Relaxed structures from a DFT study of interstitial O near the interface of orthorhombic Hf0.5Zr0.5O2(100) on amorphous SiO2

They can include metastable forms and reference structures, such as a clean host or a free molecule. Learned potentials proposed many of the starting structures, and made any amorphous part.

A periodic cell (Hf25O174Si37Zr25), relaxed in r2SCAN:
261
Lattice="11.3069 0 0 0.0483 11.343 0 0 0 25.8547" pbc="T T T"
O 6.31 1.155 0.019
O 8.01 2.973 0.003
O 3.046 5.893 0.034
O 8.71 5.926 0.008
O 5.062 7.601 0.118
O 7.347 8.902 0.116
O 9.807 7.978 0.162
O 11.344 10.107 0.243
O 5.368 4.336 0.315
O 2.578 10.87 0.292
O 0.511 6.803 0.38
O 8.635 0.35 0.456
Hf 3.603 9.169 0.844
Zr 2.434 1.721 0.948
Hf 1.308 4.949 0.898
Zr 9.287 4.2 1.111
Zr 6.634 10.708 1.157
O 10.543 2.639 1.338
Hf 5.981 2.815 1.327
Hf 10.515 0.571 1.36
Zr 4.667 5.867 1.366
Hf 8.175 7.44 1.357
Zr 11.296 8.443 1.551
O 4.259 1.813 1.839
O 1.966 8.768 1.925
O 6.508 6.498 2.035
O 5.071 10.157 2.218
O 1.929 3.316 2.312
O 11.108 4.793 2.417
O 0.906 0.983 2.457
O 7.585 3.378 2.526
O 2.841 5.631 2.495
O 8.709 5.621 2.623
O 4.214 7.842 2.563
O 6.539 0.952 2.658
O 9.589 7.908 2.711
O 7.421 9.233 2.684
O 10.657 10.255 2.732
O 5.133 4.298 2.923
O 0.567 7.065 3.103
O 9.665 1.436 3.189
O 2.957 11.022 3.215
Zr 0.041 2.829 3.372
Zr 4.56 0.633 3.638
Zr 2.455 7.53 3.647
Zr 6.99 5.177 3.726
Hf 10.305 6.124 3.936
Hf 5.658 8.671 3.864
Hf 3.29 4.168 3.979
Zr 9.11 9.598 4.01
Hf 7.904 1.848 4.054
Hf 1.159 10.974 4.059
O 3.499 2.151 4.488
O 10.137 4.066 4.546
O 5.838 6.679 4.528
O 1.352 8.993 4.639
O 8.052 11.187 4.591
O 5.116 10.373 4.949
O 0.425 1.387 5.022
O 7.2 3.619 5.118
O 2.748 5.936 5.06
O 1.607 3.674 5.191
O 8.459 5.855 5.234
O 9.628 8.065 5.182
O 3.962 8.198 5.203
O 6.092 1.362 5.303
O 10.676 10.402 5.35
O 7.162 8.88 5.447
O 4.627 4.353 5.671
O 0.131 6.464 5.704
O 9.027 2.017 5.85
O 2.438 11.223 5.772
Zr 2.233 1.923 6.264
Zr 9.054 4.091 6.348
Zr 4.543 6.425 6.272
Zr 0.065 8.634 6.317
Zr 6.821 10.978 6.283
Hf 10.316 0.687 6.633
Hf 8.123 7.437 6.612
Hf 3.583 9.753 6.581
Hf 5.776 2.958 6.654
Hf 1.329 5.177 6.663
O 6.399 6.279 7.111
O 1.929 8.573 7.144
O 4.074 1.809 7.19
O 10.915 4.008 7.188
O 8.645 10.858 7.196
O 0.783 1.186 7.612
O 5.349 10.273 7.589
O 3.113 5.714 7.685
O 9.866 7.981 7.699
O 7.553 3.474 7.759
O 4.259 8.027 7.84
O 1.957 3.444 7.945
O 8.743 5.726 7.868
O 11.012 10.245 7.852
O 6.485 1.196 7.956
O 7.456 8.621 8.267
O 5.183 4.014 8.417
O 0.721 6.321 8.353
O 3.032 10.834 8.391
O 9.725 1.794 8.453
Zr 4.695 0.687 8.942
Zr 6.904 5.261 8.933
Zr 2.492 7.473 8.894
Zr 9.186 9.775 8.9
Zr 0.145 2.921 8.97
Hf 10.184 6.458 9.21
Hf 1.185 10.869 9.157
Hf 5.666 8.742 9.272
Hf 7.88 1.969 9.36
Hf 3.383 4.083 9.362
O 5.653 6.654 9.688
O 1.176 8.805 9.655
O 10.274 4.391 9.845
O 3.489 2.006 9.994
O 8.237 11.314 9.973
O 0.599 1.249 10.13
O 5.148 10.503 10.214
O 2.694 5.863 10.273
O 9.57 8.194 10.258
O 7.261 3.744 10.432
O 8.374 6.016 10.421
O 10.675 10.424 10.38
O 6.142 1.499 10.624
O 1.565 3.584 10.647
O 3.864 8.251 10.55
O 6.997 8.973 10.923
O 11.281 6.583 11.039
O 4.629 4.334 11.06
O 2.223 10.865 11.138
O 9.115 2.237 11.168
Zr 2.148 1.587 11.533
Zr 9.01 4.313 11.517
Zr 4.426 6.444 11.466
Zr 0.113 8.708 11.457
Hf 9.963 0.448 11.692
Zr 6.721 10.992 11.662
Hf 1.199 5.3 11.878
Hf 8.214 7.599 11.853
Hf 5.876 3.078 12.118
O 6.36 6.409 12.17
O 1.809 8.248 12.298
Hf 3.323 9.54 12.318
O 10.834 4.019 12.55
O 0.238 1.508 12.631
O 8.44 11.118 12.6
O 2.983 5.824 12.856
O 9.879 8.209 12.9
O 3.45 1.003 12.972
O 8.756 5.846 13.015
O 10.959 10.362 12.969
O 6.068 1.29 13.136
O 5.15 10.405 13.069
O 7.42 3.842 13.245
O 4.591 7.774 13.201
O 1.87 3.29 13.287
Si 0.253 2.894 13.44
O 7.263 8.334 13.537
O 4.509 3.434 13.592
Si 6.086 7.276 13.585
Si 4.78 0.515 13.777
O 0.776 5.87 13.809
Si 10.335 9.297 14.037
Si 7.792 5.181 14.164
O 2.697 9.881 14.189
Si 2.26 6.128 14.349
Si 3.139 3.511 14.404
O 6.48 6.066 14.639
O 0.309 8.732 14.83
O 11.038 2.679 14.905
O 2.866 4.885 15.201
O 2.54 7.448 15.208
Si 1.88 8.932 15.192
O 9.205 9.585 15.157
O 4.741 0.652 15.404
O 2.837 2.338 15.486
O 8.685 4.958 15.488
O 0.372 0.254 15.989
Si 11.068 1.726 16.21
Si 4.075 1.797 16.371
O 9.564 7.305 16.449
O 9.514 1.518 16.603
O 5.036 3.11 16.557
Si 9.244 8.891 16.636
Si 9.425 5.719 16.725
O 1.807 9.526 16.717
O 10.81 4.944 17.062
Si 0.564 10.46 17.164
O 0.547 2.57 17.342
O 7.485 2.99 17.331
O 7.818 9.057 17.434
O 10.472 9.639 17.409
Si 6.029 3.501 17.772
O 3.644 1.337 17.87
Si 8.695 2.092 17.868
Si 11.075 3.746 18.139
O 8.634 5.51 18.101
O 6.091 5.075 18.177
O 0.87 11.281 18.528
O 8.097 0.847 18.691
O 9.722 3.028 18.715
Si 7.108 8.817 18.894
Si 7.349 5.717 19.018
O 5.556 2.638 19.057
O 5.488 8.971 19.127
Si 4.232 1.754 19.342
O 7.34 7.288 19.331
O 0.644 4.252 19.371
O 1.295 6.811 19.695
O 7.804 9.862 19.914
Si 0.33 10.853 19.991
Si 8.509 11.31 19.992
O 4.651 0.419 20.126
O 0.584 9.276 20.059
O 10.082 11.141 20.12
O 3.29 2.574 20.393
O 7.505 4.905 20.403
Si 1.159 5.357 20.396
O 3.121 8.63 20.387
Si 1.585 8.147 20.567
Si 4.73 8.692 20.554
O 2.631 5.009 20.939
O 1.007 0.311 21.172
O 5.105 4.256 21.215
O 7.99 0.786 21.277
O 5.268 7.33 21.253
Si 3.583 3.818 21.425
Si 4.688 0.034 21.704
Si 6.623 4.476 21.687
O 0.17 5.479 21.683
O 5.121 9.819 21.656
O 1.14 7.865 22.107
O 7.24 3.129 22.314
O 3.276 0.217 22.414
O 5.731 0.954 22.522
Si 7.237 1.528 22.46
Si 1.708 0.475 22.602
O 6.586 5.668 22.785
Si 5.558 6.917 22.793
Si 0.49 6.565 22.852
O 3.386 3.574 23.018
O 1.451 1.963 23.184
O 4.162 6.58 23.514
O 6.269 8.126 23.63
O 1.221 10.731 23.695
O 8.051 1.169 23.82
O 1.673 6.068 23.825
O 10.494 6.783 23.774
Si 2.553 2.735 24.125
Si 2.926 6.815 24.538
O 3.413 1.704 25.001
O 2.75 8.345 25.025
Si 5.985 8.623 25.118
Si 1.179 10.913 25.29
Si 7.843 1.451 25.374
Si 10.316 6.468 25.374
O 1.886 3.483 25.455
O 5.263 10.048 25.453
O 10.782 4.816 25.624
O 0.612 1.068 25.705

A periodic cell (Hf50O349Si74Zr50, charge +2, net moment 2 μB), relaxed in HSE06:
523
Lattice="11.3553 11.343 0 -11.2586 11.343 0 0 0 25.8547" pbc="T T T"
O -1.606 7.991 0.016
O -1.615 19.348 0.01
O -0.09 10.251 0.051
O 2.999 17.402 0.134
O 0.005 21.465 0.082
O 2.866 5.986 0.155
O 4.927 7.64 0.246
O -6.31 7.674 0.234
O -4.52 12.411 0.212
O 6.772 12.426 0.16
O 0.342 6.771 0.329
O 7.253 8.789 0.294
O -4.009 8.877 0.264
O 9.352 13.197 0.31
O -1.953 13.253 0.282
O 0.29 17.834 0.286
O -8.829 10.908 0.38
O 2.468 10.942 0.353
O -6.432 15.436 0.415
O 4.989 15.543 0.409
Zr -8.873 13.158 0.94
Zr -2.189 4.128 0.963
Hf 1.084 4.957 0.954
Zr 2.455 13.16 0.952
Hf -7.706 9.315 1.072
Hf 3.55 9.282 1.055
Zr -0.003 8.584 1.203
Zr -2.181 15.312 1.196
Zr 4.62 5.815 1.288
Zr -4.468 10.692 1.312
Zr 6.827 10.71 1.252
Hf 1.513 16.411 1.253
Zr 4.76 17.237 1.316
Zr 0.093 19.837 1.264
Hf -3.057 7.416 1.406
Hf -0.791 11.929 1.414
Hf 10.5 11.892 1.44
Hf -5.409 14.103 1.379
Hf 5.966 14.151 1.355
Hf -3.062 18.695 1.463
O -0.256 15.247 1.658
O 8.775 10.694 1.751
O -2.512 10.786 1.771
O -7.054 12.917 1.787
O 4.287 13.006 1.798
O -4.642 17.456 1.777
O -0.403 3.703 1.852
O -4.686 6.24 1.898
O 1.861 8.476 1.902
O 1.949 19.72 1.855
O 2.004 3.393 2.446
O -6.003 10.062 2.405
O 5.369 10.09 2.429
O 0.949 12.443 2.441
O 7.726 14.682 2.442
O 0.917 1.06 2.465
O -3.634 14.65 2.489
O 2.067 14.712 2.501
O -2.405 5.616 2.595
O -1.39 7.939 2.568
O -2.418 16.931 2.644
O 3.152 16.887 2.552
O -1.346 19.212 2.554
O 3.198 5.588 2.662
O -7.124 7.858 2.676
O 4.152 7.931 2.666
O -0.282 10.247 2.694
O 6.526 12.381 2.727
O -0.221 21.499 2.678
O -4.819 12.351 2.78
O 0.711 6.158 2.938
O 7.51 8.558 2.979
O -3.809 8.731 2.955
O -8.308 10.681 3.021
O 3.028 10.78 3.006
O -1.484 13.141 2.994
O -5.992 15.388 3.001
O 5.331 15.462 2.989
O 0.771 17.569 2.961
O -1.518 1.592 3.095
Zr 0.248 2.838 3.62
Zr 2.423 7.327 3.629
Zr -6.706 11.826 3.627
Zr 4.661 11.863 3.617
Zr 0.297 14.183 3.617
Zr -4.218 5.127 3.675
Zr -2.024 9.691 3.743
Zr 9.263 9.673 3.732
Zr -4.25 16.453 3.703
Zr 2.509 18.711 3.694
Hf 3.41 4.08 4.028
Hf -0.987 6.298 4.027
Hf -5.629 8.59 3.978
Hf 5.637 8.603 3.983
Hf -10.064 10.884 3.995
Hf 1.271 10.879 3.982
Hf 8 13.151 4.022
Hf 3.516 15.405 4.044
Hf -3.333 13.145 4.059
Hf -0.962 17.644 4.053
O 5.822 6.54 4.449
O -0.954 4.241 4.522
O -5.455 6.544 4.487
O 1.273 8.811 4.505
O -3.158 11.125 4.54
O 8.096 11.079 4.503
O -7.745 13.333 4.465
O 3.599 13.355 4.481
O -0.89 15.595 4.486
O 1.317 20.144 4.497
O 0.511 1.282 5.035
O -6.223 10.343 5.031
O 5.061 10.357 5.035
O 0.563 12.644 4.991
O 2.758 5.821 5.125
O -1.72 8.097 5.06
O -3.962 14.905 5.072
O 7.353 14.905 5.058
O 2.846 17.155 5.076
O -1.678 19.429 5.056
O 1.683 3.548 5.235
O -2.817 5.826 5.228
O 1.745 14.897 5.238
O -2.771 17.158 5.246
O -7.351 8.086 5.267
O 3.963 8.084 5.269
O -0.567 10.386 5.277
O 6.264 12.634 5.336
O -0.535 21.715 5.26
O -5.033 12.636 5.371
O 0.205 6.544 5.714
O -4.311 8.834 5.658
O 6.974 8.825 5.657
O -8.808 11.101 5.689
O 2.484 11.109 5.702
O -2.053 13.385 5.723
O 9.227 13.366 5.741
O -6.561 15.615 5.703
O 4.755 15.612 5.716
O 0.266 17.885 5.706
Zr -2.192 4.08 6.31
Zr 4.564 6.347 6.304
Zr 0.087 8.638 6.284
Zr -4.442 10.886 6.312
Zr 6.859 10.887 6.296
Zr -8.95 13.148 6.295
Zr 2.368 13.15 6.297
Zr -2.153 15.424 6.326
Zr 4.645 17.694 6.303
Zr 0.125 19.979 6.293
Hf -3.169 7.433 6.606
Hf -7.651 9.694 6.627
Hf 3.651 9.693 6.624
Hf -0.893 11.981 6.622
Hf 10.416 11.981 6.622
Hf -3.144 18.774 6.61
Hf 1.364 5.14 6.668
Hf -5.411 14.228 6.686
Hf 5.919 14.221 6.677
Hf 1.42 16.479 6.664
O -4.869 6.256 7.114
O 1.928 8.585 7.136
O -4.835 17.59 7.102
O 1.974 19.926 7.124
O -0.359 3.994 7.17
O 8.682 10.843 7.166
O -2.622 10.864 7.186
O -7.126 13.1 7.193
O 4.187 13.107 7.193
O -0.31 15.353 7.16
O 0.834 1.136 7.594
O -1.402 7.969 7.643
O 0.876 12.493 7.575
O -1.36 19.304 7.634
O 3.148 5.673 7.692
O -5.895 10.248 7.656
O 5.411 10.247 7.654
O -3.629 14.787 7.715
O 7.682 14.788 7.718
O 3.195 17.023 7.669
O -2.527 5.702 7.844
O -0.271 10.233 7.832
O -0.224 21.569 7.824
O 1.988 3.406 7.94
O -7.031 7.995 7.862
O 4.271 7.996 7.867
O 2.037 14.754 7.94
O -2.491 17.044 7.853
O -4.74 12.518 8.001
O 6.572 12.517 7.981
O 0.764 6.286 8.336
O -3.779 8.597 8.309
O 7.522 8.585 8.312
O 0.811 17.629 8.33
O -1.529 1.771 8.406
O -8.235 10.836 8.362
O 3.074 10.847 8.361
O -1.483 13.131 8.403
O -6.014 15.32 8.419
O 5.298 15.324 8.412
Zr -4.357 5.23 8.924
Zr 2.506 7.445 8.893
Zr -2.075 9.75 8.899
Zr 9.222 9.749 8.894
Zr -4.318 16.574 8.927
Zr 2.555 18.787 8.885
Zr 0.182 2.895 8.959
Zr -6.511 11.995 8.979
Zr 4.801 11.996 8.974
Zr 0.232 14.241 8.957
Hf -1.087 6.43 9.189
Hf -10.081 10.834 9.155
Hf 1.23 10.832 9.155
Hf -1.041 17.77 9.188
Hf -5.594 8.718 9.296
Hf 5.706 8.72 9.297
Hf 3.425 4.045 9.367
Hf -3.32 13.281 9.366
Hf 7.989 13.281 9.361
Hf 3.482 15.384 9.363
O 1.267 20.124 9.646
O -5.591 6.627 9.678
O 5.713 6.628 9.679
O 1.22 8.784 9.653
O -0.984 4.37 9.823
O -0.934 15.712 9.824
O -2.985 11.298 9.976
O 8.31 11.292 9.961
O -7.715 13.325 9.999
O 3.597 13.327 9.997
O 0.64 1.23 10.104
O 0.7 12.577 10.089
O -1.695 8.172 10.23
O -6.134 10.481 10.248
O 5.169 10.485 10.248
O 2.79 17.182 10.243
O -1.65 19.513 10.222
O 2.737 5.842 10.255
O -2.883 5.988 10.4
O -0.579 10.395 10.367
O -3.947 15.064 10.407
O 7.361 15.064 10.408
O -2.836 17.328 10.404
O -0.536 21.735 10.361
O -7.407 8.214 10.535
O 3.901 8.215 10.539
O 1.616 3.557 10.627
O -5.054 12.81 10.642
O 6.255 12.811 10.634
O 1.666 14.899 10.629
O -4.268 8.982 10.927
O 7.036 8.982 10.928
O 0.018 6.572 11.01
O -6.585 15.67 11.046
O 4.723 15.67 11.043
O 0.065 17.913 11.007
O -2.132 2.23 11.131
O -9.034 10.863 11.113
O 2.275 10.864 11.115
O -2.087 13.574 11.139
Zr 4.507 17.767 11.445
Zr 0.179 20.023 11.448
Zr -2.261 4.297 11.499
Zr 4.457 6.424 11.451
Zr 0.135 8.683 11.453
Zr -9.081 12.907 11.523
Zr 2.228 12.906 11.522
Zr -2.214 15.64 11.503
Zr -4.568 10.98 11.697
Zr 6.738 10.982 11.695
Hf -1.274 11.768 11.672
Hf 10.044 11.772 11.668
Hf -3.065 7.58 11.837
Hf -3.022 18.922 11.834
Hf 1.235 5.284 11.861
Hf 1.282 16.623 11.858
O -4.921 6.416 12.144
O 6.385 6.413 12.148
Hf -5.353 14.408 12.125
Hf 5.954 14.408 12.121
O 1.827 8.261 12.282
Hf -7.955 9.521 12.323
Hf 3.355 9.525 12.329
O 1.871 19.601 12.276
O -0.438 4.011 12.51
O -0.392 15.352 12.514
O 0.276 1.504 12.601
O -2.853 11.147 12.598
O 8.456 11.154 12.586
O 0.324 12.846 12.589
O 3.01 5.84 12.833
O 3.056 17.183 12.826
O -1.41 8.208 12.881
O -0.339 10.35 12.941
O -1.367 19.551 12.874
O -0.297 21.691 12.94
O -2.528 5.83 12.985
O -7.794 12.349 12.967
O 3.512 12.346 12.971
O -2.479 17.174 12.99
O -6.141 10.416 13.085
O 5.17 10.419 13.092
O -5.182 12.631 13.145
O 6.125 12.634 13.141
O -6.689 7.774 13.167
O 4.62 7.776 13.17
O -3.805 15.185 13.226
O 7.5 15.185 13.221
O 1.891 3.297 13.272
O 1.935 14.635 13.279
Si 0.28 2.89 13.413
Si 0.324 14.225 13.412
O -4.017 8.325 13.514
O 7.29 8.324 13.513
Si -5.198 7.277 13.56
Si 6.109 7.276 13.563
O -6.733 14.781 13.569
O 4.57 14.779 13.566
O 0.807 5.872 13.773
Si -6.474 11.868 13.79
Si 4.834 11.873 13.795
O 0.853 17.213 13.768
Si -0.966 9.301 14.023
Si -0.93 20.643 14.021
Si -3.497 5.188 14.142
Si -3.446 16.531 14.148
O -8.608 9.879 14.174
O 2.71 9.879 14.183
Si 2.28 6.146 14.328
Si 2.327 17.491 14.321
Si 3.162 3.528 14.388
Si 3.209 14.871 14.39
O -4.822 6.06 14.6
O -4.771 17.404 14.605
O 0.314 8.743 14.815
O 0.349 20.084 14.812
O -0.285 2.694 14.859
O -0.253 14.01 14.853
O -2.093 9.62 15.132
O 9.193 9.613 15.126
O 2.896 4.908 15.172
O 2.536 7.464 15.198
Si 1.878 8.95 15.192
O 2.945 16.255 15.168
O 2.577 18.809 15.192
Si 1.915 20.294 15.185
O -6.513 12.018 15.413
O 4.799 12.035 15.419
O -2.625 5.01 15.481
O -8.396 13.712 15.476
O 2.91 13.717 15.485
O -2.577 16.355 15.492
O 0.395 11.646 15.995
O -10.917 11.653 15.968
Si -0.26 1.784 16.193
Si -0.216 13.118 16.2
O -1.787 7.369 16.444
Si -7.165 13.178 16.373
Si 4.144 13.192 16.384
O -6.196 14.484 16.538
O 5.103 14.505 16.547
O -1.764 18.719 16.46
Si -2.08 8.957 16.627
O -1.762 12.934 16.624
O 9.545 12.942 16.595
Si -2.061 20.308 16.629
Si -1.904 5.786 16.721
O 1.787 9.571 16.704
Si -1.87 17.135 16.737
O 1.82 20.919 16.694
O -0.512 5.024 17.038
O -0.471 16.386 17.062
Si 0.58 21.861 17.139
Si 0.549 10.508 17.163
O 0.535 2.652 17.298
O 0.583 14.003 17.288
O 7.531 14.416 17.347
O -3.501 9.164 17.422
O 7.776 9.173 17.432
O -0.846 9.688 17.4
O -3.771 14.416 17.369
O -0.818 21.045 17.381
Si -5.239 14.922 17.765
Si 6.075 14.936 17.765
O -7.606 12.747 17.875
O 3.71 12.765 17.893
Si -2.556 13.525 17.895
Si 8.744 13.519 17.868
Si -0.232 3.828 18.107
O -2.682 5.579 18.104
Si -0.172 15.175 18.109
O -5.191 16.502 18.143
O -2.654 16.928 18.117
O 6.136 16.512 18.153
O 0.85 11.343 18.519
O -10.483 11.37 18.49
O -1.572 3.107 18.701
O -3.149 12.3 18.745
O 8.153 12.281 18.7
O -1.51 14.463 18.714
Si -4.183 8.928 18.898
Si 7.05 8.93 18.892
Si -3.974 5.818 19.003
Si -3.958 17.164 19
O -5.739 14.103 19.062
O 5.585 14.117 19.067
O -5.789 9.108 19.192
O 5.438 9.075 19.19
O 0.649 4.357 19.323
O -3.984 7.388 19.292
O 7.275 7.392 19.284
Si -7.045 13.2 19.346
O 0.745 15.681 19.314
Si 4.285 13.212 19.362
O 1.38 18.249 19.642
O 1.254 6.928 19.698
O -3.428 9.938 19.908
O 7.75 9.967 19.916
Si 0.335 10.983 20.008
Si -2.783 11.407 20.032
Si 8.498 11.389 19.993
O 0.67 20.712 19.988
Si 0.361 22.277 19.959
O 0.55 9.405 20.108
O 10.059 11.153 20.113
O -6.599 11.889 20.15
O -1.206 11.319 20.191
O 4.738 11.895 20.154
Si 1.268 16.79 20.324
O -3.845 5.064 20.419
Si 1.137 5.457 20.364
O -8.164 8.714 20.387
O 3.071 8.734 20.438
O -8.01 14.011 20.383
O 3.342 14.017 20.428
O -3.84 16.419 20.422
Si 1.655 19.586 20.512
Si 1.534 8.252 20.589
Si -6.565 8.817 20.603
Si 4.676 8.813 20.618
O 2.6 5.111 20.919
O 2.733 16.466 20.886
O 1.111 11.808 21.145
O -10.298 11.74 21.153
O -6.229 15.706 21.239
O -6.041 7.475 21.349
O -3.325 12.172 21.325
O 8.076 12.228 21.282
O 5.15 15.68 21.293
Si 3.515 3.906 21.425
O 5.189 7.466 21.368
Si 3.624 15.266 21.455
O 0.302 16.894 21.632
O 0.162 5.535 21.661
O -6.233 9.956 21.708
O 5.05 9.954 21.712
Si -6.606 11.515 21.726
Si 4.749 11.528 21.733
Si -4.719 15.957 21.69
Si 6.666 15.961 21.714
O 1.151 19.324 22.042
O 1.053 7.949 22.112
O -4.078 14.593 22.243
O -1.125 14.445 22.315
O 7.323 14.608 22.278
O -8.033 11.735 22.389
O 3.351 11.815 22.438
Si -4.074 13.003 22.446
Si 7.324 13.011 22.434
O 5.833 12.409 22.543
Si -9.605 11.947 22.578
Si 1.774 12.02 22.584
O -5.571 12.425 22.567
O -4.748 5.79 22.837
Si 0.438 6.626 22.83
O -4.778 17.105 22.839
Si 0.585 17.999 22.776
Si -5.767 7.049 22.884
Si 5.457 7.019 22.897
O 3.285 3.653 23.017
O 3.349 15.084 23.052
O 1.336 2.072 23.181
O 1.443 13.478 23.213
O -1.145 14.964 23.384
O -0.792 18.093 23.65
O 4.205 18.062 23.641
O 4.084 6.69 23.668
O -0.914 6.764 23.697
O -10.092 10.857 23.69
O 1.247 10.92 23.669
O -5.075 8.243 23.757
O 6.186 8.19 23.777
O 8.157 12.738 23.802
O -3.237 12.777 23.82
O 1.718 17.623 23.836
O 1.601 6.217 23.862
Si 2.45 2.82 24.127
Si 2.518 14.266 24.18
Si 2.945 18.33 24.633
Si 2.814 6.936 24.667
O -7.987 13.069 24.971
O 3.359 13.176 25.013
O 2.653 8.462 25.188
Si -1.065 17.97 25.221
O 2.747 19.838 25.162
Si -1.114 6.442 25.282
Si 5.882 8.649 25.275
Si -5.38 8.704 25.253
Si -10.149 11.013 25.279
Si 1.148 11.089 25.252
Si 7.99 13.246 25.295
Si -3.36 13.276 25.317
O 1.816 3.544 25.496
O -0.633 4.795 25.543
O 1.863 14.996 25.547
O -6.071 10.116 25.653
O 5.233 10.086 25.651
O 7.511 14.749 25.66
O -3.843 14.759 25.746
O 0.564 1.125 25.799
O -2.658 5.908 25.846
O 0.633 12.552 25.773
O -2.173 16.931 25.793
